{"compound": "amorphous Ga₂O₃", "system": "Ga atom (with a share of the trapped electrons; neighbours O at 1.90, 1.96 and 1.97 Å; nearest metal Ga at 2.73 Å; 1.25 Å from the defect) at an O vacancy (charge 0; the missing O was bonded to 4 Ga; nearest metals Ga at 1.2 Å, Ga at 1.7 Å, Ga at 2.2 Å, Ga at 2.5 Å and Ga at 3.5 Å)", "method": "LAK on r2SCAN geometries", "remark": "such values missed their lab check; a learned potential made the glass", "NQCC C_Q for Ga-71 [MHz]": -18.1, "quadrupole asymmetry parameter η": 0.68}
{"compound": "amorphous Ga-Zn oxide (Ga:Zn = 5:1)", "system": "Ga atom (bonded to 5 O at 1.85 to 1.99 Å) (the lower in coupling of 2 such), defect-free, quenched sample 6", "method": "LAK on r2SCAN geometries", "remark": "such values missed their lab check; a learned potential made the glass", "NQCC C_Q for Ga-71 [MHz]": 7.8}
{"compound": "amorphous InGaO_x (In/Ga = 1/2)", "system": "Ga atom (bonded to 6 O at 1.89 to 2.08 Å), defect-free, melt-quenched sample 8", "method": "r2SCAN with semicore states", "remark": "such values missed their lab check; a learned potential made the glass; the sign means little, as η is near 1", "NQCC C_Q for Ga-71 [MHz]": -11.2}
{"compound": "amorphous In-Ga oxide (In:Ga = 1:5)", "system": "Ga atom (bonded to 4 O; 3.95 Å from the defect) at an O vacancy (charge 0; the missing O was bonded to 1 In and 2 Ga; nearest metals In at 1.8 Å, Ga at 1.8 Å, Ga at 3.0 Å, Ga at 3.1 Å and Ga at 3.5 Å)", "method": "HSE06 on r2SCAN geometries", "remark": "such values missed their lab check; a learned potential made the glass", "NQCC C_Q for Ga-71 [MHz]": 17.5}